DFT results

formula, case, method, remark, "log10 of the net rate per site in s⁻¹ at 150 °C, ignoring competing reactions", "log10 of the net rate per site in s⁻¹ at 250 °C, ignoring competing reactions", "log10 of the net rate per site in s⁻¹ at 350 °C, ignoring competing reactions", "log10 of the net rate per site in s⁻¹ at 450 °C, ignoring competing reactions"
H-terminated Si0.5Ge0.5(100)-(2×1) (one H per dimer atom), "reaction Ge-H* + BuSH → Ge-SBu* + H2 (BuSH = butanethiol), 1.22 nm² cell, gas at 10 Pa", transition-state theory on HSE06-D3(BJ)//r2SCAN+rVV10, r2SCAN+rVV10 missed its lab check on sticking probabilities; one random arrangement of the alloy; with estimated vibrations, -16.1, -13.2, -11.2, -9.8